DFT results

Q: What does HSE06 give for one N atom replacing one O atom in amorphous Ga-Zn oxide (Ga:Zn atomic ratio 1:5) (averaged over sites) (remark: a learned potential made the glass; not checked against measurements, and a related check on crystals missed)?
A: The energy of reaction of ½N2 with the oxygen vacancy of charge 0 to give a filled site of charge -1 (Fermi level at the bottom of the conduction band, negative if energetically favourable) is 0.24 eV and the energy of reaction of ½N2 with the oxygen vacancy of charge +2 to give a filled site of charge -1 (Fermi level at the bottom of the conduction band, negative if energetically favourable) is -0.67 eV.